First-principles data

## Br6 In1 Li1 Na2 (space group R3, No. 146)
LDA results
volume per atom: 26.8 Å³ per atom

## Ti2CuAl (space group Amm2)
r2SCAN results
density of states within about 0.2 eV of the Fermi energy: 1.089 states/eV per atom
⟨v_F⟩: 2.204 10⁵ m/s
direction-averaged ω_p: 3.440 eV
direction-averaged ρλ: 11.92 10⁻¹⁶ Ω m²

## B1 Ni1 W1 (space group Cmcm, No. 63)
PBEsol results
remark: without LO-TO splitting
highest Γ-point phonon frequency: 754 cm-1

## As1 Ca2 P1 S6 (space group R3, No. 146)
RPA@r2SCAN results
remark: doubtful: it includes the strain energy of another functional's geometry
ΔE_f: -1.16 eV per atom

## In1 Sc2 Te2 Y1 (space group P4mm, No. 99)
r2SCAN+rVV10 results
density of states within about 0.2 eV of the Fermi energy: 0.934 states/eV per atom

## Ti2GaO (space group R3m)
MACE-MPA-0 (machine-learned potential) results
lowest zone-center optical phonon frequency (negative if imaginary): 104.8 cm-1

## Al1 Cd1 In3 O8 Zn1 (space group R3m, No. 160)
Hartree-Fock results
remark: doubtful: the cell is unstable against strain in DFT
Voigt–Reuss–Hill shear modulus: 33.19 GPa
Hill-averaged Young's modulus: 93.53 GPa
single-crystal elastic constant C11: 277.9 GPa
single-crystal elastic constant C12: 142.0 GPa
single-crystal elastic constant C13: 114.1 GPa
single-crystal elastic constant C33: 252.2 GPa

## Al1 Ga1 N3 Sc1 (space group Imm2, No. 44), +1.5% uniaxial strain parallel to [010]
PET-OMat-S (machine-learned potential) results
E(ε) − E(0): 1.636 meV atom⁻¹
uniaxial normal stress (compression negative): 3.457 GPa

## As2 Ba1 Sr2 (space group P-3m1, No. 164)
N12 results
B_0: 30 GPa

## Br2 Cd1 Cl2 Rb2 (space group I4/mmm, No. 139)
HSE06 results
m_e*: 0.43 m₀

## Al1 In2 Lu1 S1 Se5 (space group P1, No. 1)
LDA results
remark: doubtful: it includes the strain energy of another functional's geometry
enthalpy of mixing ΔH_mix from the R3 end members In2LuAlS6 and In2LuAlSe6: 0.495 meV atom⁻¹

## Li2BaCaAs2 (space group P-3m1)
r2SCAN results
m_e*: 0.46 m₀